Formula  Symmetry  System  Theory  Remark  ω_max(Γ) [cm-1]
trigonal MoCr3Al2C2  No. 156  -  SevenNet-l3i5 (machine-learned potential)  without LO-TO splitting  624
monoclinic ZnAl2SnN4  No. 6  -  PET-MAD-S 1.6 (machine-learned potential)  without LO-TO splitting  751
Cr4Al23  P63/mmc  -  PBEsol  without LO-TO splitting  432
monoclinic Mg2Cd3ZnS6  No. 10  -  SevenNet-0 (machine-learned potential)  without LO-TO splitting  305
Li3AgCl4  R3m  -  WC  without LO-TO splitting  433
rhombohedral LaNiPd3In  No. 160  -  PBEsol  without LO-TO splitting  267
Ti4MnCu  P4/mmm  -  PET-OMat-S (machine-learned potential)  without LO-TO splitting  291
rhombohedral V4Re3  No. 166  -  MACE-MPA-0 (machine-learned potential)  without LO-TO splitting  281
tetragonal SrMnZnP  No. 129  -  PBEsol  without LO-TO splitting  407
tetragonal Fe2CoB2  No. 127  -  LDA  doubtful: it relaxed to a cell whose proportions differ from the given one's by over 8%; without LO-TO splitting  809
hexagonal In2SnC  No. 194  -  HSE06  without LO-TO splitting  398
FeBi2F8  C2/m  -  PBEsol  without LO-TO splitting  494
RuMo2SiN2  P4mm  -  PET-OMat-S (machine-learned potential)  without LO-TO splitting  524
tetragonal NbCu2Co  No. 123  -  LDA  without LO-TO splitting  260
tetragonal BiSeO  No. 139  -  PBEsol  without LO-TO splitting  389
GdBi2O4Cl  P4/mmm  -  MACE-MPA-0 (machine-learned potential)  without LO-TO splitting  511
rhombohedral AgAu2Sn4  No. 166  -  PBEsol  without LO-TO splitting  163
orthorhombic BaCa2Cd  No. 63  -  PBEsol  without LO-TO splitting  161
C12H4Br4O2  P21/c  at 2 GPa  PET-OMAD-S+D3(BJ) (machine-learned potential)  without LO-TO splitting  3073
Ti2FeIr2PdZn2  P-4m2  -  PBEsol  without LO-TO splitting  316
tetragonal WTa5Ag2  No. 115  -  HSE06  without LO-TO splitting  226
rhombohedral Fe7V6  No. 166  -  PET-OMat-S (machine-learned potential)  without LO-TO splitting  379
rhombohedral Na3VSSe3  No. 160  -  HSE12s  without LO-TO splitting  492
cubic CrCo2Sn  No. 225  -  PBEsol  without LO-TO splitting  240
tetragonal Ni7AlGe2  No. 139  -  PET-OMat-S (machine-learned potential)  without LO-TO splitting  323
LaRu3Ni2  P6/mmm  -  MACE-MPA-0 (machine-learned potential)  without LO-TO splitting  230
BeZn5S4Te2  P3m1  -  PET-MAD-S 1.6 (machine-learned potential)  without LO-TO splitting  580
monoclinic Rh4NiAgAl6  No. 12  -  MACE-MPA-0 (machine-learned potential)  without LO-TO splitting  345
cubic PuPd3C  No. 221  -  PBEsol  without LO-TO splitting  401
hexagonal EuMg5  No. 191  -  HSE12s  without LO-TO splitting  280
rhombohedral BaAgBr6  No. 166  -  PET-MAD-S 1.6 (machine-learned potential)  without LO-TO splitting  180
orthorhombic Ba2ScBiNb2O9  No. 65  -  MACE-MPA-0 (machine-learned potential)  without LO-TO splitting  605